DFT results

r²SCAN predicts that MnCd2PN4 (space group Amm2) (on the lattice of Zn2MnPN4) has a polycrystalline shear modulus in the Voigt-Reuss-Hill approximation of 36.63 GPa, a Hill-averaged Young's modulus of 105.7 GPa, a maximum site-projected spin moment of 3.198 Bohr magnetons, a Poisson's ratio from the Hill-averaged bulk and shear moduli of 0.443, a longitudinal sound speed in the polycrystalline material of 7.084 km s⁻¹ and a polycrystalline transverse sound velocity of 2.266 km s⁻¹.
PET-OMat-S (machine-learned potential) predicts that Y3GeN (space group Pm-3m) has a polycrystalline shear modulus in the Voigt-Reuss-Hill approximation of 54.84 GPa, a Hill-averaged Young's modulus of 137.0 GPa, an elastic stiffness c11 of 191.2 GPa, an elastic stiffness c12 of 40.71 GPa, an elastic stiffness c44 of 44.29 GPa and a Poisson's ratio from the Hill-averaged bulk and shear moduli of 0.249.